DFT results

Tl$_{2}$CO$_{3}$ (space group C2/m, No. 12) by r2SCAN+rVV10 => C$_{46}$ 1.2 GPa
strontium copper oxide Sr$_{16}$Cu$_{8}$O$_{23}$ (space group P-1, No. 2) by r2SCAN => C$_{44}$ 62.1 GPa, C$_{55}$ 57.6 GPa, C$_{66}$ 60.1 GPa, C$_{14}$ 8.8 GPa, C$_{15}$ 15.1 GPa, C$_{16}$ -9.1 GPa
Mg$_{2}$PdAu intermetallic (space group P4/mmm, No. 123) by r2SCAN => Re ε$_{r}$ at 633 nm wavelength -17, ε″(633 nm) 7.9
VRuRhGa (space group P4mm) by r2SCAN => mean interband ε″ (800–2500 nm) 28
Y$_{2}$Mn$_{2}$Ge$_{2}$C (space group C2/m, No. 12) by r2SCAN => E$_{f}$ -0.7 eV/atom
sodium iridium nitride Na$_{2}$IrN (space group P-3m1, No. 164) by r2SCAN => E$_{f}$ -0.2 eV/atom
Sc4SbAsTe2 (space group P2/m) by r2SCAN => shortest Sc–As bond length 2.72 Å, shortest Sc–Sb bond length 2.86 Å, shortest Sc–Te bond length 2.94 Å
HfMo$_{3}$ intermetallic (space group Immm, No. 71) by r2SCAN => E$_{f}$ -0.1 eV/atom
Sr2RhAg (space group P4/mmm) by r2SCAN => average Bader volume per Sr atom 19.5 Å3, average Bader volume per Rh atom 31.7 Å3, average Bader volume per Ag atom 34.0 Å3
manganese chromium niobium oxide MnCrNbO$_{6}$ (space group P4$_{2}$nm, No. 102) by r2SCAN+U => electron DOS effective mass 1.8 m₀, effective DOS N$_{c}$ (T = 300 K) 5.9e+19 per cm³, E(next same-spin CB) − E(lowest CB) 0.00 eV, effective mass of a hole (m*$_{h}$) 6.2 m₀, density of states effective mass of holes 12 m₀, valence-band effective DOS at room temperature 1.1e+21 per cm³
Hf$_{3}$CoBi intermetallic (space group P2$_{1}$/m, No. 11) by r2SCAN => NN Co–Co separation 2.37 Å, shortest Hf–Co bond length 2.43 Å, shortest Hf–Bi bond length 2.98 Å
fluorite-type ScH$_{2}$ by r2SCAN => g(E$_{F}$) 0.22 per eV per atom
RbAc$_{2}$IrO$_{6}$(O$_{2}$) (space group P2/m, No. 10) by HSE06 => calculated smallest valence-to-conduction band separation at the same k-point 0.46 eV
Ba$_{2}$Au$_{3}$InBi$_{4}$ intermetallic (space group P-4m2, No. 115) by r2SCAN+rVV10 => D(E$_{F}$) with spin-orbit interaction 0.25 per eV per atom
BaAg2GeTeSe3 (space group P1) by r2SCAN with spin–orbit coupling => SOC-induced valence-band spin splitting 15 meV, valence-band linear Rashba/Dresselhaus spin-splitting coefficient 0.31 eV Å, SOC-induced conduction-band spin splitting 13 meV, coefficient α of the linear-in-k spin splitting in the conduction band 0.33 eV Å
AgAu2GeTe4 (space group I-42m) by r2SCAN+rVV10 => V$_{zz}$(Te) 37.7 ×10²¹ V/m², EFG asymmetry parameter η at the Te site 0.42